Computed values

With r2SCAN shifted to the HSE06 gap, we obtain for As1 P2 Sr2 Zn2 (space group C2/m, No. 12) a computed onset above band gap of 0.36 eV, an onset of direct absorption at 10 per μm of 2.03 eV, a direct absorption at 589 nm of 11 per μm and an efficiency of an ideal solar cell 0.5 μm thick by direct absorption of 15.1 %.